Computed values

Formula, Symmetry, System, Method, Remark, Result
ordered InTe0.5Se0.5, P-3m1, "ultrathin sheet, 2L", HSE06+D3, -, "calculated direct gap E_g,dir 1.622 eV; hole effective mass (harmonic mean over directions) 1.770 m_0"
AgIn5, -, "(110)-oriented slab, with a thickness of about 9 Å", HSE06, -, calculated band gap 0.00 eV
LaFe2PN, Cmcm, -, r2SCAN+rVV10, -, DOS within ~0.2 eV of E_F 0.656 states/eV per atom
Sr2AgSbO6, I4/m, -, PBEsol, -, conduction-band effective mass 1.10 m_0
CaPtPdIn, F-43m, -, MACE-MPA-0 (machine-learned potential), without LO-TO splitting, top zone-centre optical mode 208 cm^-1
SrPdZnGa, R3m, "neutral Sr vacancy, 32-atom cell", PBEsol, -, DOS within ~0.4 eV of E_F 0.471 states/eV per atom
Y2Au2Pb, P42/mnm, "(100) surface, 15.9 Å film", HSEsol, -, calculated band gap 0.00 eV
(010) GaAl2As3 surface, Cmc2_1, t_film = 10.4 Å, PBEsol+D3(BJ), -, EA 3.80 eV
In2S2Se, -, "neutral Se vacancy in a sheet, 35-atom cell, from the pure elements", PBEsol, -, defect formation enthalpy ΔH_f 1.41 eV
ordered TaW0.75Mo0.25, Pmmm, "neutral Ta vacancy (next to 8 W), simulation box of 32 atoms", r2SCAN+SOC, "doubtful: the average over energy may be far from the value at the Fermi level itself, and can even change the other way", DOS within ~0.4 eV of E_F 0.795 states/eV per atom
V5Si3, I4/mcm, -, r2SCAN, -, DOS within ~0.4 eV of E_F 0.703 states/eV per atom
Mg2Sc6C, Fm-3m, "B substituting for C, 1 in 4", SevenNet-0 (machine-learned potential), -, substitutional energy 0.89 eV
(001) K2RuBr6 surface, C2/m, t_film = 11.8 Å, HSE06, -, EA 5.03 eV
(010) La3Pd2Sn4 surface, C2/m, t_film = 4.7 Å, PBEsol, -, E_surf 0.98 J m⁻²
HfTiPd4, Cmmm, -, r2SCAN, -, formation energy per atom -0.74 eV/atom
Ca3Mg3In2Ga, P-62m, -, PBEsol, -, mean atomic volume 25.6 Å^3/atom